Simulation summary

According to MACE-MPA-0 (machine-learned potential), Ca3HfZrO7 (space group I4mm) has a lowest optical phonon at the zone centre (negative if imaginary) of -149.1 cm⁻¹.
At the DFT-PBEsol level, Hf2Pb2C (space group R-3m) shows a lowest optical phonon at the zone centre (negative if imaginary) of 22.18 cm⁻¹.
At the vdW-DF-cx level, BaZn2O3 (space group Immm) shows a lowest optical phonon at the zone centre (negative if imaginary) of 94.45 cm⁻¹.
According to DFT-PBEsol, Ta3CoAu2Zn6 (space group Cmmm) (remark: not the ground state) has a lowest optical phonon at the zone centre (negative if imaginary) of 59.78 cm⁻¹.
According to DFT (LDA), Fe3Pt4Al (space group Pmmm) has a lowest optical phonon at the zone centre (negative if imaginary) of 55.26 cm⁻¹.
According to PET-OMat-S (machine-learned potential), Sn2PbBi2 (space group I4/mmm) has a lowest optical phonon at the zone centre (negative if imaginary) of -59.43 cm⁻¹.
According to DFT-PBEsol, Cr2FePt9 (space group P4/mmm) has a lowest optical phonon at the zone centre (negative if imaginary) of 65.85 cm⁻¹.
According to SevenNet-0 (machine-learned potential), BaFeSbO6 (space group P312) has a lowest optical phonon at the zone centre (negative if imaginary) of 81.13 cm⁻¹.
According to PET-OMat-S (machine-learned potential), Na3CrI6 (space group P-31c) has a lowest optical phonon at the zone centre (negative if imaginary) of 20.07 cm⁻¹.
According to DFT-PBEsol, CsRbBrI (space group P4/mmm) (-3% uniaxial strain along [100]) has a lowest optical phonon at the zone centre (negative if imaginary) of 22.24 cm⁻¹, a mean electronic relative permittivity of 2.754 and a long-wavelength refractive index (mean over directions) of 1.660.
At the MACE-MPA-0+D3(BJ) (machine-learned potential) level, Au2CdSiSe4 (space group Pmn21) shows a lowest optical phonon at the zone centre (negative if imaginary) of 24.25 cm⁻¹.
At the SevenNet-l3i5 (machine-learned potential) level, cubic perovskite KYbF3 (space group Pm-3m) shows a lowest optical phonon at the zone centre (negative if imaginary) of -28.26 cm⁻¹.
According to PET-OMAD-S (machine-learned potential), BAl3PSb3 (space group R3m) has a lowest optical phonon at the zone centre (negative if imaginary) of 36.83 cm⁻¹.
According to PET-OMAD-S (machine-learned potential), Ca2ZnAsSb (space group Cmc21) has a lowest optical phonon at the zone centre (negative if imaginary) of 60.18 cm⁻¹.
According to MACE-MPA-0 (machine-learned potential), MgNi8 (space group I4/mmm) has a lowest optical phonon at the zone centre (negative if imaginary) of 139.1 cm⁻¹.
At the DFT-PBEsol level, TiSi3C4 (space group Amm2) shows a lowest optical phonon at the zone centre (negative if imaginary) of 184.6 cm⁻¹.
At the DFT-r2SCAN level, HfNb2Cu (space group P4/mmm) shows a lowest optical phonon at the zone centre (negative if imaginary) of 82.81 cm⁻¹.
According to PET-MAD-S 1.6 (machine-learned potential), Cd7Cu (space group Cmmm) has a lowest optical phonon at the zone centre (negative if imaginary) of 39.22 cm⁻¹.
At the vdW-DF-C09 level, BaRh3Zn2 (space group P6/mmm) shows a lowest optical phonon at the zone centre (negative if imaginary) of 22.96 cm⁻¹.
According to rVV10, C24H22N2O4 (space group P-1) has a lowest optical phonon at the zone centre (negative if imaginary) of 26.89 cm⁻¹.
At the DFT-r2SCAN level, ScNi2TaO6 (space group R3) shows a lowest optical phonon at the zone centre (negative if imaginary) of 156.7 cm⁻¹.
According to PET-OMAD-S (machine-learned potential), NbRhAl5 (space group P4/mmm) has a lowest optical phonon at the zone centre (negative if imaginary) of 138.3 cm⁻¹.
At the PET-MAD-S 1.6 (machine-learned potential) level, Pb3Sn2HgTe6 (space group C2/m) shows a lowest optical phonon at the zone centre (negative if imaginary) of 21.35 cm⁻¹.
According to Stillinger-Weber (force field), CdZn3S2Te2 (space group R3m) has a lowest optical phonon at the zone centre (negative if imaginary) of 44.36 cm⁻¹.